Computed values

crystal; system; theory; remark; energy of the substitutional B above the most stable state of B there [eV]; energy of the interstitial B above the most stable state of B there [eV]
B diffusion along the coincidence interface of Rh(111) with N-terminated wurtzite AlN(000-1); commensurate 4:3 interface supercell, rotated 30°, AlN strained -0.1%/-0.1%; GGA-PBEsol; "the same calculation in r2SCAN missed its lab check; an idealized interface"; 0.22; 0.00
B diffusion along the Σ7 (21-30)[0001] symmetric tilt grain boundary in hcp Ru; -; r²SCAN; this method missed its lab check; 0.69; 0.00
B diffusion along the coherent interface of W(001) with TiN(001); commensurate 1:1 interface supercell, rotated 0°, TiN strained 5.9%/5.9%; RPBE; "the same calculation in r2SCAN missed its lab check; an idealized interface"; 1.77; 0.00